First-principles data

formula; space group; system; theory; remark; result
NaSrBO3; P21/c; neutral B vacancy, 48-atom cell; HSEsol; doubtful; calculated widest gap near the Fermi level 2.203 eV
ZnSiO3; Ibam; -; M06-SX; -; "calculated widest gap near the Fermi level 5.734 eV; calculated gap between filled and empty levels 5.734 eV"